Calculated properties

Q: What does B3LYP give for N_O in TeOF2 (Pca2_1, No. 29) (doped with 25% nitrogen)?
A: The calculated gap between the highest occupied and lowest unoccupied levels is 2.170 eV, the total spin magnetic moment of the cell is 1 μ_B and the highest spin moment of any atom is 0.616 μ_B.

Task: estimate the DFT (r2SCAN) result for a (100)-oriented Zn3SSeTe surface (Imm2, No. 44) (10.1-Å-thick slab).
Answer: surface energy per unit area 0.37 J/m2

Q: What does DFT (PBEsol) give for the (100) surface of TiV2Mn (Immm) (7.3 Å film)?
A: The total magnetic moment per atom is 0.40 μB/atom.

Q: What does HISS give for a (311)-oriented InPd3 surface (Pm-3m, No. 221) (4.8-Å-thick slab)?
A: The DOS within ~0.2 eV of EF is 0.300 states/eV per atom.